First-principles data

Within r2SCAN meta-GGA, Y2Sc3PuS6 (space group C2/m, monoclinic) is found to have a ΔH_f of -2.2 eV/atom. VO2F (space group Pbcm) was studied in r²SCAN+rVV10, where its ΔH_f equals -2.6 eV/atom. Pd8AlSi2 (space group C2/m, monoclinic) was studied in r2SCAN meta-GGA, where its ΔH_f equals -0.6 eV/atom. Mg2AgGaAl (space group P21/m, monoclinic) was studied in r2SCAN meta-GGA, where its ΔH_f equals -0.1 eV/atom. Within r2SCAN meta-GGA, CsNbO(SO4)2 (space group Pnma, orthorhombic) is found to have a ΔH_f of -2.0 eV/atom. ordered RuSe0.5S1.5 (space group P21, monoclinic) was studied in r2SCAN meta-GGA, where its ΔH_f equals -0.6 eV/atom. Within r2SCAN meta-GGA, Li5Pd6Ge (space group Cmmm) is found to have a ΔH_f of -0.5 eV/atom. Within r²SCAN+rVV10, C10H8Cl2N2S2Sn (space group C2/c, monoclinic) is found to have a ΔH_f of -0.1 eV/atom. Within r²SCAN+rVV10, SrLa4Se5 (space group I4/mmm, tetragonal) is found to have a ΔH_f of -2.3 eV/atom. Within r2SCAN meta-GGA, Pd9Cu2In (space group P4/mmm) is found to have a ΔH_f of -0.2 eV/atom. Within r²SCAN+rVV10, CaICl (space group Pnma, orthorhombic) is found to have a ΔH_f of -2.3 eV/atom. Within r²SCAN+U, Cs2CaPu3O12 (space group P-1, triclinic) is found to have a ΔH_f of -2.5 eV/atom. Within r2SCAN meta-GGA, MoCoNi3 (space group Cm) is found to have a ΔH_f of 0.0 eV/atom. C15H14BrNO2 (space group P-1) was studied in r²SCAN+rVV10, where its ΔH_f equals -0.1 eV/atom. Pb2CoTeO6 (space group P-1, triclinic) was studied in r²SCAN+U, where its ΔH_f equals -1.3 eV/atom. Within r2SCAN meta-GGA, SrCu2(TeO3)2Cl2 (space group P21, monoclinic) is found to have a ΔH_f of -1.4 eV/atom. Mn6AlSi (space group P4/mmm, tetragonal) was studied in r2SCAN meta-GGA, where its ΔH_f equals -0.2 eV/atom. Within r²SCAN+rVV10, Sr2Cu2Cl7 (space group C2/m) is found to have a ΔH_f of -1.8 eV/atom. CaCu3Fe2Sb2O12 (space group Pn-3, cubic) was studied in r²SCAN+U, where its ΔH_f equals -1.6 eV/atom. Sr2Ni2Zn (space group R-3m, rhombohedral) was studied in r²SCAN+rVV10, where its ΔH_f equals -0.1 eV/atom. Sb17S27 (space group P1, triclinic) was studied in r²SCAN+rVV10, where its ΔH_f equals -0.2 eV/atom. YPtB4 (space group I4/mmm, tetragonal) was studied in r2SCAN meta-GGA, where its ΔH_f equals -0.7 eV/atom. Sr3Mg9Zn2 (space group Immm, orthorhombic) was studied in r2SCAN meta-GGA, where its ΔH_f equals 0.0 eV/atom. CrFe4Rh (space group F-43m) was studied in r2SCAN meta-GGA, where its ΔH_f equals 0.0 eV/atom.